First-principles data

Q: What does r2SCAN on HSE06 geometries give for the complex formed by aluminum substituting for silicon and sodium in an interstitial position in α-quartz silica (#154) (charge +1, spin 1/2, about C1 symmetry, nucleus: Si with 4 O at 1.59 to 1.68 Å, 1.68 Å from the atom with the most spin) (remark: HSE06, which gave the structure, may spread the hole too far)?
A: The spin-up minus spin-down electron count in the atom's Voronoi cell is -0.010 electrons.

Task: estimate the r2SCAN + one-dimensional multiphonon theory with HSE06 coupling result for the complex formed by carbon substituting for oxygen and tin substituting for hafnium in m-hafnium oxide (on the O site with 4 Hf neighbours at a mean 2.20 Å, net spin 2 μB at charge 0 and 1 μB at charge -1, in a metastable form at charge 0) (remark: one charge is never the lowest (negative U); other routes probably dominate; such values missed their lab check badly, and real capture can be far faster).
Answer: direct multiphonon electron capture cross-section at 300 K, charge state 0 1.4e-22 cm²

Task: estimate the HSE result for the complex formed by substitutional carbon and substitutional tellurium in silicon-I (net spin 1 μB at charge +1 and 0 μB at charge 0).
Answer: mass-weighted displacement ΔQ between charge states +1 and 0 0.90 amu^½ Å and maximum displacement of any atom between the q = +1 and q = 0 geometries 0.08 angstrom

Task: estimate the GGA-PBEsol result for N diffusion along the (10-13)[1-210] symmetric tilt grain boundary in hcp Ru (remark: the same calculation in r2SCAN missed its lab check).
Answer: energy difference between substitutional N and the most stable state of N there 1.55 eV and energy of N in the interstitial position above its ground-state configuration there 0.00 eV

Task: estimate the harmonic transition-state theory on optB88-vdW//rev-vdW-DF2 result for the reaction Mo(C6H6)2* → Mo(C6H6)* + C6H6* on Mo(111) (remark: the same calculation in rev-vdW-DF2 missed its lab check on barriers; the path may rise further; only an estimate, as no saddle converged).
Answer: log₁₀ of the forward rate constant k_f (s⁻¹) at 200 °C -2.6, log₁₀ of the forward rate constant k_f (s⁻¹) at 300 °C 0.1, log₁₀ of the forward rate constant k_f (s⁻¹) at 400 °C 2.0, log10 of the reverse reaction rate per site in s⁻¹ at unit coverages and 300 °C -35.9 and log10 of the reactive sticking coefficient at 300 °C -4.2

Task: estimate the GGA-PBEsol result for Mn at the Σ5 (001) twist grain boundary in fcc Ir (substituting for Ir, 2.71 solute atoms per nm²).
Answer: magnetic moment of the Mn impurity 3.31 Bohr magnetons